First-principles data

Within DFT-PBE, the (100) facet of TiGeSi (space group Fdd2, #43) (t_film = 6.1 Å) (remark: doubtful: it includes the strain energy of another functional's geometry) is found to have a surface energy σ of 1.8 J/m^2.
Within DFT-PBE, the (100) facet of FeNiB₂ (space group Pmn2₁, #31) (t_film = 6.1 Å) (remark: doubtful) is found to have a surface energy σ of 3.0 J/m^2.
Within SevenNet-0 (machine-learned potential), the (110) facet of YVRu₂ (space group P4/mmm, #123) (t_film = 4.4 Å) is found to have a surface energy σ of 1.2 J/m^2.
The (001) facet of B27 iron monoboride (t_film = 5.9 Å) was studied in DFT-PBEsol, where its surface energy σ equals 3.2 J/m^2.
The (001) surface of Ni3Al4 (space group C2/m) (9.1 Å film) was studied in AM05 (remark: doubtful: it includes the strain energy of another functional's geometry), where its surface energy σ equals 1.7 J/m^2.
The (010) facet of AlBN₂ (space group Cm, #8) (t_film = 5.3 Å) was studied in DFT (r2SCAN), where its surface energy σ equals 1.9 J/m^2.
Within PET-MAD-S 1.6+D3(BJ) (machine-learned potential), the (110) facet of NbNO (space group I4₁md, #109) (t_film = 4.2 Å) is found to have a surface energy σ of 2.0 J/m^2.
The (100) facet of Pd₂GeSi (space group Pmn2₁, #31) (t_film = 3.5 Å) was studied in DFT-PBE (remark: doubtful: it includes the strain energy of another functional's geometry), where its surface energy σ equals 1.2 J/m^2.
Within DFT-PBEsol, the (100) surface of LaSbTe (space group P4/nmm) (4.4 Å film) (remark: doubtful: it includes the strain energy of another functional's geometry) is found to have a surface energy σ of 0.7 J/m^2.
The (010) surface of In2GaAlP4 (space group Cm) (6.0 Å film) was studied in DFT-PBE (remark: doubtful: it includes the strain energy of another functional's geometry), where its surface energy σ equals 0.6 J/m^2.
Within PBE+D3(BJ), the (100) facet of Ga₂S₂Te (space group I4₁md, #109) (t_film = 14.5 Å) (remark: doubtful: it includes the strain energy of another functional's geometry) is found to have a surface energy σ of 0.6 J/m^2.
The (100) facet of KCuS₂ (space group Cmcm, #63) (t_film = 5.4 Å) was studied in DFT-PBEsol, where its surface energy σ equals 0.2 J/m^2.
The (11-20) surface of HfMoCN (space group P3m1) (9.0 Å film) was studied in DFT-PBE, where its surface energy σ equals 2.5 J/m^2.
Within PBE+D3, the (100) surface of SnGeO4 (space group Cmmm) (12.9 Å film) (remark: doubtful: it includes the strain energy of another functional's geometry) is found to have a surface energy σ of 1.2 J/m^2.
Measurements on GaP (F-43m) find a surface energy of 1.5 J/m² (single crystal, (110) face, indentation bend fracture). Within DFT (r2SCAN), the (10-10) surface of wurtzite GaP (space group P63mc) (10.1 Å film) (remark: doubtful: it includes the strain energy of another functional's geometry) is found to have a surface energy σ of 0.8 J/m^2.
Within MACE-MPA-0 (machine-learned potential), the (11-20) facet of TiCu (space group P-6m2, #187) (t_film = 7.9 Å) is found to have a surface energy σ of 1.5 J/m^2.
The (100) surface of InBi (space group P4/nmm) (12.2 Å film) was studied in RPBE, where its surface energy σ equals 0.3 J/m^2.
The (11-20) facet of Ba₂CaF₆ (space group P-3m1, #164) (t_film = 8.5 Å) was studied in PET-MAD-S 1.6 (machine-learned potential), where its surface energy σ equals 0.4 J/m^2.
The (11-20) facet of GePb₃C₃Sn (space group P3m1, #156) (t_film = 5.9 Å) was studied in DFT-PBEsol, where its surface energy σ equals 0.2 J/m^2.
The (010) facet of SnIn (space group C2/m, #12) (t_film = 8.4 Å) was studied in DFT-PBEsol, where its surface energy σ equals 0.5 J/m^2.
The (11-20) surface of Sn2Si3C4Ge (space group P3m1) (3.4 Å film) was studied in DFT-PBE, where its surface energy σ equals 0.8 J/m^2.
Within PET-MAD-S 1.6 (machine-learned potential), the (110) facet of rock-salt thallium monobromide (t_film = 9.3 Å) is found to have a surface energy σ of 0.1 J/m^2.
Within DFT-PBEsol, the (11-20) facet of TaMoCN (space group P-6m2, #187) (t_film = 7.2 Å) is found to have a surface energy σ of 1.4 J/m^2.
The (100) facet of MoPtNi (space group Imm2, #44) (t_film = 4.0 Å) was studied in PET-OMat-S (machine-learned potential), where its surface energy σ equals 2.3 J/m^2.
The (010) facet of TaNbAsP (space group Imm2, #44) (t_film = 10.2 Å) was studied in PET-OMat-S (machine-learned potential), where its surface energy σ equals 2.4 J/m^2.
The (110) facet of LiMg₂Pt (space group Fm-3m, #225) (t_film = 11.3 Å) was studied in DFT (r2SCAN) (remark: doubtful: it includes the strain energy of another functional's geometry), where its surface energy σ equals 1.1 J/m^2.
In experiments on TiO2 (rutile, P42/mnm), the mean surface energy is 2.2 J/m² (calorimetry). The (001) facet of baddeleyite-type titanium(IV) oxide (t_film = 7.4 Å) was studied in DFT-PBE (remark: doubtful: it includes the strain energy of another functional's geometry), where its surface energy σ equals 0.6 J/m^2.
The (100) facet of tin antimonide (SnSb) (space group I-4m2, #119) (t_film = 11.9 Å) was studied in MACE-MPA-0 (machine-learned potential), where its surface energy σ equals 0.3 J/m^2.
The (11-20) facet of InAlSb₂ (space group R3m, #160) (t_film = 6.7 Å) was studied in DFT-PBE (remark: doubtful: it includes the strain energy of another functional's geometry), where its surface energy σ equals 0.4 J/m^2.
Within DFT-PBE, the (001) facet of gamma-TaNO (t_film = 12.8 Å) (remark: doubtful: it includes the strain energy of another functional's geometry) is found to have a surface energy σ of 1.1 J/m^2.
The (11-20) facet of PtSTe (space group P3m1, #156) (t_film = 9.6 Å) was studied in DFT (LDA) (remark: doubtful: it includes the strain energy of another functional's geometry), where its surface energy σ equals 1.2 J/m^2.
The (100) facet of LiAgSe (space group P2₁, #4) (t_film = 4.1 Å) was studied in vdW-DF-cx (remark: doubtful: it includes the strain energy of another functional's geometry), where its surface energy σ equals 0.6 J/m^2.